Computed values

Formula	Symmetry	Case	experiment	Functional	Remark	net magnetic moment μ [μB per atom]
tetragonal Co7Pb	I4/mmm, No. 139	-	-	DFT-LDA	-	1.14
trigonal LaMnSbO6	P312, No. 149	+2% (0001) biaxial strain	-	AM05	-	0.33
monoclinic V2CrTe6	C2/m, No. 12	-	-	rev-vdW-DF2	doubtful	0.12
PbCoS2	P4/nmm	spins alternating (110) planes	-	r2SCAN meta-GGA	doubtful	0.00
tetragonal Rb2FeF5	P4/mmm, No. 123	uniaxial strain ε = +3% along [001]	-	LDA+U	-	0.00
orthorhombic PuIn2	Cmmm, No. 65	-	-	DFT (PBEsol)	not the ground state	0.00
hexagonal Re3Se2Te4	P-6m2, No. 187	-	-	r2SCAN meta-GGA	-	0.29
orthorhombic Co3Pd	Pmmn, No. 59	-	-	AM05	-	1.39
monoclinic FeCoB2	P2_1/m, No. 11	P21/m atomic arrangement with 40% mixed pairs	-	r2SCAN meta-GGA	-	0.27
tetragonal gadolinium ditelluride (GdTe2)	P4/nmm, No. 129	uniaxial [001] strain of +2%, laterally clamped	-	HSE06 hybrid DFT	-	2.33
tetragonal CsRbOsCl4Br2	I-4m2, No. 119	-	-	MS-PBEl	-	0.22
FeCo4Ni3	Pmm2	-	-	DFT (PBEsol)	-	1.35
tetragonal MnNi2In3	P4/mmm, No. 123	pressurized to 1.5 GPa	-	r2SCAN meta-GGA	-	0.00
trigonal Cs2LiCrH6	P-3m1, No. 164	at the lattice parameters of Rb2LiCrH6	-	MS2	-	0.30
orthorhombic Ni2Cu3	Immm, No. 71	+2% (100) biaxial strain, out-of-plane dimension fixed	-	DFT (PBEsol)	-	0.06
trigonal Cs2LiVI6	P-3m1, No. 164	uniaxial strain ε = +2% along [0001]	-	vdW-DF2	-	0.20
hexagonal europium (Eu)	P6_3/mmc, No. 194	-	-	PBEsol+U+SOC	-	7.50
Ti7In4	R-3m	-0.5% uniaxial strain along [0001]	-	DFT (PBEsol)	doubtful	0.00
tetragonal CsFe2P2	I4/mmm, No. 139	at the lattice parameters of CsFe2As2	-	optB88-vdW	doubtful	0.00
monoclinic MnIrO4	P2_1, No. 4	at the lattice parameters of MnCoO4	-	vdW-DF-cx	-	0.38
FeSi	P21/c	+0.8% uniaxial strain along [100]	unstrained FeSi (phase not stated): saturation moment per atom = 0.1 μB (5 K, disordered alloy, per Fe atom, magnetisation measurements)	r2SCAN meta-GGA	-	0.48
orthorhombic KUCuSe3	Cmcm, No. 63	-	-	PBEsol+SOC	-	0.28
trigonal Ti2TaV3C4	P-3m1, No. 164	pressurized to 8 GPa	-	r2SCAN meta-GGA	-	0.23
trigonal FePbTeO6	P312, No. 149	-	-	MS-B86bl	-	0.22
triclinic Mg2MnN3	P-1, No. 2	-	-	SOGGA11	-	0.00
rhombohedral FeNi2Au	R-3m, No. 166	-	-	r2SCAN meta-GGA	-	1.12
tetragonal Co4Ni5In	P4/mmm, No. 123	-	-	DFT (PBEsol)	-	0.97
tetragonal Mn5Au3	P4/mmm, No. 123	-	-	PBEsol+SOC	not the ground state	2.18
LiFe2B2	I4/mmm	-	-	HISS	-	0.00
trigonal HgMnSeTe	P3m1, No. 156	at the lattice parameters of HgZnSeTe	-	DFT-LDA	-	1.22
trigonal ZrMo3S5Te3	P3m1, No. 156	-	-	HSE06+D3(BJ)	-	0.07
CsVSe2	C2/c	spins ferromagnetic	-	DFT (PBEsol)	-	0.10